Computed values

SrPd2Sb2 [P4/nmm], (113) surface | r2SCAN meta-GGA | surface formation energy: 0.73 J m⁻²
Mg2Te3Zn(13-3) slab [No. 9] | r2SCAN+rVV10 | surface formation energy: 0.45 J m⁻²